Computed values

Ca$_{3}$Pd$_{2}$Sn$_{7}$ in Cmmm, #65 by r2SCAN => absorptive part of the interband relative permittivity at 3 eV 15, absorptive part of the interband relative permittivity at 5 eV 5.6
CaLa2PdIn3Ge2 in Amm2 by r2SCAN => absorptive part of the interband relative permittivity at 0.5 eV 22, absorptive part of the interband relative permittivity at 0.75 eV 23, absorptive part of the interband relative permittivity at 1 eV 25, absorptive part of the interband relative permittivity at 1.25 eV 27, absorptive part of the interband relative permittivity at 1.5 eV 30, absorptive part of the interband relative permittivity at 2 eV 25
Mg$_{2}$Ni$_{3}$Si Laves phase by r2SCAN => absorptive part of the interband relative permittivity at 0.5 eV 76, absorptive part of the interband relative permittivity at 0.75 eV 56, absorptive part of the interband relative permittivity at 1 eV 52, absorptive part of the interband relative permittivity at 1.25 eV 42, absorptive part of the interband relative permittivity at 1.5 eV 26, absorptive part of the interband relative permittivity at 2 eV 15
HfRuIrZn in F-43m, #216 by r2SCAN => absorptive part of the interband relative permittivity at 3 eV 12, absorptive part of the interband relative permittivity at 5 eV 15